Simulation summary

With r²SCAN, we obtain for the aluminum-hafnium pair (Al_{La}–Hf_{La}) in hexagonal lanthanum oxide (P3̄m1) (net charge +1 e) (remark: such values missed their lab check, which had only other elements) an initial-state La 3d binding-energy shift from the perfect crystal (one atom 3.1 Å from the defect's centre, the lower in value of 2 sorts there) of 0.33 eV, an initial-state La 3d binding-energy shift from the perfect crystal (one atom 3.1 Å from the defect's centre, the higher in value of 2 sorts there) of 0.40 eV, an initial-state La 3d binding-energy shift from the perfect crystal (mean over 2 atoms 4.2 Å from the defect's centre) of 0.35 eV and an initial-state La 3d binding-energy shift from the perfect crystal (one atom 4.9 Å from the defect's centre) of 0.36 eV.